Within DD-PBE0, orthorhombic In₂O₂ClBr (space group Pmm2) is found to have a calculated minimum direct band gap of 4.377 eV.
Within HSE06, ScBiO4 (space group Cmmm) is found to have a calculated minimum direct band gap of 1.931 eV and a hole effective mass (harmonic mean over directions) of 1.600 mₑ.
BiAs5Se6Te3 (space group P3m1) (on the lattice of BiSb5Se6Te3) was studied in r2SCAN, where its calculated minimum direct band gap equals 0.351 eV.
AgH2PO4 (space group Fdd2) was studied in HSE06, where its calculated minimum direct band gap equals 4.996 eV.